First-principles data

Formula  Symmetry  Theory  Remark  Result
Mg2Pd5Sn  Pbam  r2SCAN  -  modulus of rigidity (G) 54 GPa; elastic modulus 143 GPa
Rh2Au  P-3m1  r2SCAN  -  ΔHf 0.13 eV/atom
BaSn2S3  P21/m  r2SCAN+rVV10  -  lattice thermal conductivity κa at room temperature from r2SCAN BTE calculations 0.99 W/mK; lattice contribution to the thermal conductivity along b at room temperature (Boltzmann transport, r2SCAN meta-GGA) 0.91 W/mK; κL along c at room temperature (r2SCAN-BTE) 0.92 W/mK; κ-weighted median phonon MFP (r2SCAN, BTE, 300 K) 28.4 nm; r2SCAN-BTE orientationally averaged lattice thermal conductivity at room temperature in the isotopically pure limit 0.94 W/mK; four-phonon contribution to the total scattering rate of heat-carrying phonons at room temperature (BTE, r2SCAN) 11.2 %
RbTlTiO3  Cmcm  r2SCAN+rVV10  -  modulus of rigidity (G) 15 GPa; elastic modulus 41 GPa
alpha-sodium trioxovanadate(V)  C2/c  r2SCAN+rVV10  -  total magnetic moment per atom 0.00 Bohr magnetons per atom
Pr4N3  R-3m  r2SCAN  4f moments left out  largest site-resolved magnetic moment 0.03 Bohr magnetons; magnetization 0.03 T; modulus of the electron spin polarization P(EF) 34 %
KCd2Br5  P21/m  r2SCAN+rVV10  without LO-TO splitting  top zone-centre optical mode 223 cm⁻¹
TiMoN2  P-6m2  r2SCAN  the magnetic order is undecided  total magnetic moment per atom 0.08 Bohr magnetons per atom
NbNi4  I4/m  r2SCAN  -  total magnetic moment per atom 0.00 Bohr magnetons per atom
double perovskite calcium orthotellurate  -  r2SCAN with the gap of HSE06, with independent particles  -  film extinction coefficient at 365 nm 0.00; n_film(365 nm) 1.88
V2WO8  Cm  HSE06  -  calculated electronic band gap 2.68 eV
ScGa3N4  Cm  r2SCAN  -  lattice thermal conductivity κa at room temperature from r2SCAN BTE calculations 61.00 W/mK; lattice contribution to the thermal conductivity along b at room temperature (Boltzmann transport, r2SCAN meta-GGA) 81.58 W/mK; κL along c at room temperature (r2SCAN-BTE) 58.27 W/mK; κ-weighted median phonon MFP (r2SCAN, BTE, 300 K) 158.4 nm; r2SCAN-BTE orientationally averaged lattice thermal conductivity at room temperature in the isotopically pure limit 69.84 W/mK; four-phonon contribution to the total scattering rate of heat-carrying phonons at room temperature (BTE, r2SCAN) 3.0 %